Computed values

formula, symmetry, case, method, remark, result, measured
CoFe, -, "(010) film, about 10 Å thick ({110} on the underlying cubic axes), with Cu for the outermost Fe", DFT (PBEsol), -, mean NN distance 2.380 Å; vertical distance between the top and bottom atoms 8.236 Å; minimum distance d_min from a substitution site to any atom in the rest of the slab 2.426 Å, -
zirconium trialuminide (ZrAl3), "C2/m, monoclinic", "Ta_Zr center, 1 in 8", DFT (r2SCAN), -, substitution energy 1.1 eV, -
ordered Sn0.25Ge0.75S0.25Se0.75, "R3m, rhombohedral", "neutral V_Ge center (next to 3 S and 3 Se), 32-atom cell, from the pure elements", DFT (PBEsol), doubtful: it includes the strain energy of another functional's geometry, formation enthalpy 1.0 eV, -
calcite-type gallium orthoborate, "R-3c, rhombohedral", "neutral B_Ga center, 40-atom cell, from the pure elements", PW91, doubtful: it includes the strain energy of another functional's geometry, formation enthalpy 1.3 eV, -
InAl6P7, Cm, "neutral In-on-Al antisite (site 4 of 6), 42-atom cell", PBEsol0, -, computed E_gap (HOMO-LUMO) 2.372 eV, -
LuScSi2O7, "C2, monoclinic", -, SevenNet-l3i5 (machine-learned potential), -, polycrystalline transverse sound velocity 3.754 km/s; ΘD (elastic) 542.5 K, -
SnGeSeTe, Pmm2, "Cu substituting for Ge, under -0.75% of biaxial strain in the (001) plane (on the ordered crystal's own axes), 12.5% Cu", DFT (PBEsol), -, length of lattice vector a 4.122 Å; length of lattice vector b 5.866 Å; c-axis lattice parameter 4.480 Å; average distance from the dopant site to its 4 nearest neighbors 2.636 Å; lattice volume change on a per-atom basis -0.231 %, -
Au3Ag2, "Immm, orthorhombic", -, DFT (PBE), doubtful: it includes the strain energy of another functional's geometry, enthalpy of formation 0.0 eV/atom, -
(100)-oriented LaCu2Si2 surface, "I4/mmm, tetragonal", 4.1 Å film, rSCAN, -, work function φ 3.8 eV, -
metallic silver (Ag), "R-3m, rhombohedral", "(0001) surface, 14.2 Å film", DFT (PBEsol), -, γ_surf 1.0 J m-2, Ag (Fm-3m): mean surface energy = 1.14 J/m²
Heusler TiAlRu2, "Fm-3m, cubic", "neutral V_Al center, 32-atom cell, from the pure elements", PET-MAD-S 1.6 (machine-learned potential), -, formation enthalpy 5.2 eV, -
TiAlO3, "R3c, rhombohedral", -, MACE-MPA-0 (machine-learned potential), -, polycrystalline transverse sound velocity 4.375 km/s; ΘD (elastic) 685.8 K, -
TiMnO3, "R3c, rhombohedral", "neutral V_Ti center, 40-atom cell", DFT (PBEsol), -, total spin moment ms of the cell 0.001 μB; largest atomic spin magnetic moment 4.155 μB, -
LaLuSc2Al4O12, "C2/m, monoclinic", -, DFT (PBE), -, ρ 5.057 g/cm^3; mean NN distance 1.929 Å; length of lattice vector a 23.81 Å; length of lattice vector b 3.383 Å; c-axis lattice parameter 5.922 Å; β (conventional cell) 104.3 degrees, -
wurtzite CdS, P63mc, "(10-10) surface, 10.7 Å film", Stillinger-Weber (force field), -, γ_surf 0.8 J m-2, -
zinc-blende InAs, F-43m, "neutral In vacancy, 32-atom cell", DFT-LDA, -, average nearest-neighbor outward relaxation at the defect site -0.420 Å; max. displacement of host atoms 0.420 Å, -